{"compound": "LaPt2In2B", "space_group": "P4/mmm", "method": "PET-OMat-S (machine-learned potential)", "ΔHf [eV atom⁻¹]": -0.46}
{"compound": "tetragonal Ti2W", "space_group": "#139", "system": "-3% biaxial strain in the (001) plane", "method": "GGA-PBEsol", "remark": "without LO-TO splitting", "top zone-centre optical mode [cm^-1]": 269}
{"compound": "Ta2V", "space_group": "P4/nmm", "method": "r²SCAN", "cell volume per atom [Å^3/atom]": 16.6}
{"compound": "orthorhombic ScPt2Zn", "space_group": "#69", "method": "rSCAN", "density of states within about 0.4 eV of the Fermi energy [states/eV per atom]": 0.295}
{"compound": "tetragonal Au3AgNi2", "space_group": "#123", "method": "GGA-PBEsol", "ΔHf [eV atom⁻¹]": 0.04}
{"compound": "hexagonal vanadium mononitride (VN)", "space_group": "#189", "method": "GGA-PBEsol", "remark": "without LO-TO splitting", "top zone-centre optical mode [cm^-1]": 737}
{"compound": "rhombohedral ZrNbC2", "space_group": "#166", "method": "DFT-LDA", "cell volume per atom [Å^3/atom]": 11.7}
{"compound": "monoclinic yttria (Y2O3)", "space_group": "#12", "system": "on the lattice of Nd2O3", "method": "HSE", "calculated band gap [eV]": 5.48, "experiment": "unstrained Y2O3 (cubic, Ia-3): band gap = 5.6 eV"}
{"compound": "cubic FeIr7", "space_group": "#225", "system": "at 15 GPa", "method": "HSE", "remark": "not the ground state; without LO-TO splitting", "top zone-centre optical mode [cm^-1]": 239}
{"compound": "Sr2La2Ag2SeS5", "space_group": "Cm", "method": "GGA-PBEsol", "remark": "doubtful", "hole eff. mass (directional harmonic avg.) [mₑ]": 0.465}
{"compound": "rhombohedral Nb2AuC", "space_group": "#166", "system": "+1.5% biaxial strain in the (10-10) plane, other dimensions held", "method": "GGA-PBEsol", "remark": "without LO-TO splitting", "top zone-centre optical mode [cm^-1]": 655}
{"compound": "monoclinic lanthanum sesquisulfide (La2S3)", "space_group": "#12", "method": "GGA-PBEsol", "ΔHf [eV atom⁻¹]": -2.09, "experiment": "La2S3 (phase not stated): formation enthalpy = -1230 kJ/mol (298 K)"}
{"compound": "orthorhombic HfTaPt4", "space_group": "#65", "method": "HSE", "density of states within about 0.4 eV of the Fermi energy [states/eV per atom]": 0.268, "highest zone-center phonon frequency of the computed cell [cm^-1]": 177.3}
{"compound": "cubic ZrNbV4", "space_group": "#216", "system": "+0.5% uniaxial strain along [111]", "method": "r²SCAN", "cell parameter a [angstrom]": 7.226, "density [g cm⁻³]": 6.830, "average nearest-neighbour interatomic distance [angstrom]": 2.693, "minimum first-shell distance around V [angstrom]": 2.542, "longest V–neighbour distance in the first coordination sphere [angstrom]": 2.566, "mean strain normal to the load axis [%]": -0.253}
{"compound": "cubic Ca3PBr3", "space_group": "#221", "method": "DFT-LDA", "ΔHf [eV atom⁻¹]": -2.19}
{"compound": "SNF", "space_group": "P-421c", "system": "at 1 GPa", "method": "r2SCAN+rVV10", "cell volume per atom [Å^3/atom]": 13.5}
{"compound": "SrCa2LaRu", "space_group": "P4/mmm", "method": "GGA-PBEsol", "lowest zone-center optical phonon frequency (negative if imaginary) [cm^-1]": -81.73}
{"compound": "cubic K2NaAs", "space_group": "#216", "method": "WC", "cell volume per atom [Å^3/atom]": 28.4}
{"compound": "trigonal Mg2VI6", "space_group": "#162", "method": "r2SCAN+D3(BJ)-ATM", "me* [mₑ]": 1.66}
{"compound": "orthorhombic K2PtS2", "space_group": "#36", "system": "at 3 GPa", "method": "GGA-PBEsol", "remark": "without LO-TO splitting", "top zone-centre optical mode [cm^-1]": 368}
{"compound": "tetragonal MgZr2Sn", "space_group": "#139", "method": "GGA-PBEsol", "bulk resistivity at room temperature [micro-ohm cm]": 16.9}
{"compound": "trigonal Sr2TeCl2", "space_group": "#164", "method": "GGA-PBEsol", "elastic stiffness coefficient c33 [GPa]": 50.09, "elastic stiffness coefficient c44 [GPa]": 25.09, "isotropic Poisson ratio (VRH)": 0.297, "isotropic aggregate VP [km s⁻¹]": 3.859, "polycrystalline shear wave velocity [km s⁻¹]": 2.073, "Debye temperature from elastic constants [K]": 219.3}
{"compound": "tetragonal LaAs2O4I", "space_group": "#123", "method": "GGA-PBEsol", "ΔHf [eV atom⁻¹]": -1.71}
{"compound": "tetragonal TiNiRu5", "space_group": "#123", "method": "PET-OMat-S (machine-learned potential)", "elastic stiffness coefficient c44 [GPa]": 67.88, "isotropic Poisson ratio (VRH)": 0.393, "isotropic aggregate VP [km s⁻¹]": 5.354, "polycrystalline shear wave velocity [km s⁻¹]": 2.245, "Debye temperature from elastic constants [K]": 310.1}